formula  symmetry  method  mean Bader basin volume V_Bader of Ra [Å³]  mean Bader basin volume V_Bader of Sr [Å³]  mean Bader basin volume V_Bader of Br [Å³]
Ra4SrBr10 (radium strontium bromide)  I4/m, no. 87  r2SCAN+rVV10  31.6  20.5  40.5